DFT results

At the r²SCAN ΔSCF level, an In atom (with a share of the trapped electrons; neighbours O at 2.28 and 2.30 Å; nearest metal Zn at 3.39 Å; 3.65 Å from the defect) at an O vacancy holding one H (charge -1; as H on metal; the missing O was bonded to 2 In and 1 Ga; nearest metals Ga at 1.6 Å, In at 2.3 Å, Ga at 3.3 Å, In at 3.6 Å and In at 3.7 Å) in amorphous InGaZnO4 of low density (4.75 g/cm³) (remark: not checked against measurements; a learned potential made the glass; metals trap two of the electrons, and in HSE06 such forms are almost never as stable as charge +1; without the cell's charged background, about 0.2 eV higher per unit of positive charge) shows an indium 3d core-level binding energy minus its mean value in the film without defects of -0.11 eV.